formula  space group  system  theory  energy of formation [eV/atom]
Sc0.875Y0.125AlO3  Pnma  disordered solid solution  r²SCAN  -3.57
monoclinic AuBO3  P21/c  -  r2SCAN+rVV10  -1.29
MgV1.25Al0.75O4  I41/a  disordered solid solution  r2SCAN+U  -2.93
orthorhombic AsFeTa  Pnma  -  r²SCAN  -0.26